zinc-blende ZnS (space group F$\bar{4}$3m) (sheared by +6.75% between the [110] and [001] axes) was studied in r²SCAN+D3(BJ)-ATM, where its static permittivity equals 8.5. In experiments on unstrained ZnS (sphalerite, F-43m), the static permittivity is 8.37 (298 K, at 10 kHz). SnZrS$_{3}$Te (space group P3m1) was studied in DFT (LDA), where its density of states within about 0.2 eV of the Fermi level equals 0.360 states/eV per atom. Within DFT-PBEsol, Au$_{2}$Pd$_{3}$Sr (space group P6/mmm) is found to have a calculated band gap of 0.00 eV. Within TPSS, TiHfB$_{4}$ (space group P6/mmm) (SL with (m, n) = (1, 1)) (remark: doubtful: the average over energy may be far from the value at the Fermi level itself, and can even change the other way) is found to have a density of states within about 0.4 eV of the Fermi level of 0.124 states/eV per atom.